Formula, Space group, Theory, Wavenumber of the highest-lying longitudinal polar phonon [cm^-1]
BaLaGa3O7, Cmm2, r2SCAN meta-GGA, 824